Simulation summary

We ran r2SCAN on K$_3$H$_5$P$_4$O$_{14}$ (C2/c) and found that its electron mass (at 8° from the normal to the bc plane) is 0.50 m_e, its electron mass (along b) is 0.53 m_e and its electron mass (at 8° from c) is 0.57 m_e.